Crystal, Symmetry, Case, Method, Remark, Formation energy from the elements [eV per atom]
Hf5ZrO2, C2, -, GGA-PBEsol, -, -1.47
MgGa2HfO6 (magnesium gallium hafnium oxide), No. 146, -, GGA-PBEsol, -, -2.57
Pt2Hf2Se3Te5, No. 8, -, rVV10, -, -0.60
Mg-Ga-Al compound Mg2Ga2Al3, No. 12, -, PET-OMat-S (machine-learned potential), -, -0.03
Ti3Zn2O (titanium zinc oxide), No. 213, -, LDA, doubtful: it includes the strain energy of another functional's geometry, -1.25
V-Mo-Ru compound V3Mo2Ru, No. 123, -, r2SCAN+SOC, -, -0.24
CaGe4O9, C2, -, GGA-PBEsol, -, -2.00
TiSn2S6 (titanium tin sulfide), No. 162, "two-dimensional crystal, layer number N = 1", r2SCAN+D3(BJ), -, -0.77
Rb2SbF5, Cmcm, -, r²SCAN, -, -2.83
TiMnO4 (titanium manganese oxide), No. 13, -, LDA, not the ground state; doubtful: it includes the strain energy of another functional's geometry, -2.70
Sc6Sb5Se, No. 12, -, r2SCAN+D3(BJ)-ATM, -, -1.28
Mn-Co-Ni compound Mn2Co2Ni5, No. 12, -, LDA, doubtful: it includes the strain energy of another functional's geometry, 0.13